Calculated properties

1. Na₆WN₄ in P4₂/nmc: HSE06 hybrid DFT calculated Eg 2.42 eV
2. Hf₄Cu₇ZnSi₈ in P4̄2m: r2SCAN meta-GGA calculated Eg 0.00 eV
3. PbCdS2 in R-3m: HSE06 hybrid DFT calculated Eg 1.50 eV
4. BaCa₅YBi₂AlO₆ in Cmcm: HSE06 hybrid DFT calculated Eg 1.74 eV